| Formula | Space group | Case | Theory | Result |
|---|---|---|---|---|
| Ca₂AuBi | Fm-3m | (001)-plane biaxial strain: -2.25%, cell clamped out of plane | SOGGA | energy relative to the unstrained cell 10.69 meV/atom; mean in-plane stress, positive in tension -2.972 GPa |
| ordered Sc₀.₂₅Ga₀.₂₅Al₀.₅N | Pmm2 | (001) plane strained biaxially by -1% | DFT (PBEsol) | energy relative to the unstrained cell 1.504 meV/atom; mean in-plane stress, positive in tension -2.115 GPa |
| BaNbP₂O₈ | C2/m | uniaxial strain ε = +2.25% along [100] | r2SCAN meta-GGA | energy relative to the unstrained cell 1.209 meV/atom; uniaxial stress, positive in tension 1.216 GPa |
| magnesium sesquicarbide | C2/m | (100) plane strained biaxially by +3% | DFT-LDA | energy relative to the unstrained cell 8.109 meV/atom; mean in-plane stress, positive in tension 3.962 GPa |
| ordered Cd₀.₇₅Zn₀.₂₅Se₀.₇₅Te₀.₂₅ | Cm | uniaxial strain ε = +0.75% along [100] | MACE-MPA-0 (machine-learned potential) | energy relative to the unstrained cell 0.232 meV/atom; uniaxial stress, positive in tension 0.331 GPa |
| Ga4BAs5 | R3m | +1% uniaxial strain along [11-20] | r2SCAN+D4 | energy relative to the unstrained cell 0.818 meV/atom; uniaxial stress, positive in tension 1.254 GPa |
| Co₃PtN | Pm-3m | (001) plane strained biaxially by -2% | SevenNet-0 (machine-learned potential) | energy relative to the unstrained cell 11.46 meV/atom; mean in-plane stress, positive in tension -9.080 GPa |
| Sc3InN4 | P4/mmm | +1.5% uniaxial strain along [001], other dimensions held | MACE-MPA-0 (machine-learned potential) | energy relative to the unstrained cell 2.527 meV/atom; uniaxial stress, positive in tension 4.377 GPa |
| kotulskite (palladium monotelluride) | - | (10-10) plane strained biaxially by -1.2% | PET-MAD-S 1.6 (machine-learned potential) | energy relative to the unstrained cell 1.935 meV/atom; mean in-plane stress, positive in tension -1.153 GPa |
| Th3P4-type hafnium(IV) nitride | - | uniaxial strain ε = -3% along [110] | r2SCAN meta-GGA | energy relative to the unstrained cell 10.44 meV/atom; uniaxial stress, positive in tension -10.99 GPa |
| HgZnSn2Sb4 | I-4 | +1.5% shear strain between [110] and [001] | DFT (PBEsol) | energy relative to the unstrained cell 0.526 meV/atom; shear stress 0.355 GPa |
| dihafnium sulfide | P6₃/mmc | uniaxial strain ε = -1.2% along [11-20] | DFT (PBEsol) | energy relative to the unstrained cell 1.493 meV/atom; uniaxial stress, positive in tension -1.998 GPa |